DFT results

crystal; symmetry; method; 300 K mean free path of conduction electrons [nm]
MgIr4Al3; No. 229; phonons alone in PBEsol, at 300 K; 99.9
ThNi2Si2; No. 139; phonons alone in PBEsol, at 300 K; 7.6
LiTcGa2; No. 139; phonons alone in PBEsol, at 300 K; 22.1
K2Cd2SnP; No. 129; phonons alone in PBEsol, at 300 K; 10.8
Ti4SnC3; R-3m; phonons alone in PBEsol, at 300 K; 8.6
Mg2PdPt; No. 139; phonons alone in PBEsol, at 300 K; 45.5
Sc2InC; No. 194; phonons alone in PBEsol, at 300 K; 9.2
Sr2Cu2Cl; P-6m2; phonons alone in PBEsol, at 300 K; 11.4
CaIr2Si2; No. 139; phonons alone in PBEsol, at 300 K; 15.0
YNbB4; No. 191; phonons alone in PBEsol, at 300 K; 25.6
kravtsovite (PdAg2S); -; phonons alone in PBEsol, at 300 K; 11.9
Y2CuGa3; No. 156; phonons alone in PBEsol, at 300 K; 12.9
ScAl2Si2; No. 164; phonons alone in PBEsol, at 300 K; 10.9
V2C; No. 164; phonons alone in PBEsol, at 300 K; 9.0
MgPd2Cu; No. 225; phonons alone in r²SCAN, at 300 K; 48.0
LiCa2Pd2; Immm; phonons alone in PBEsol, at 300 K; 24.5